{"formula": "Ac2SiCl2", "sg": "P-3m1", "xc": "rev-vdW-DF2", "minimum optical phonon frequency ω_min at the Γ point (imaginary modes negative) [cm-1]": 64.91}
{"formula": "W-Cu compound WCu7", "sg": "Fm-3m, No. 225", "xc": "PET-OMat-S (machine-learned potential)", "minimum optical phonon frequency ω_min at the Γ point (imaginary modes negative) [cm-1]": 69.98}